First-principles data

Zr2N2BrI (space group Pmm2, orthorhombic); rev-vdW-DF2 (remark: without LO-TO splitting); highest phonon wavenumber at q = 0 (without LO–TO splitting): 633 cm⁻¹
Cr5Ge3C (space group P6_3/mcm, hexagonal), uniaxial ε_[0001] = -3.6%, ε⊥ = 0; PBEsol; magnetization M: 0.00 μB per atom
Cs2MoOCl5 (space group I4mm); MACE-MPA-0 (machine-learned potential); V/N: 31.4 Å³/atom
BaPbSn2O6 (space group Amm2), +1% biaxial strain in the (001) plane, other dimensions held; r²SCAN (remark: doubtful); directional harmonic mean hole mass ⟨1/mh*⟩⁻¹: 1.348 m_e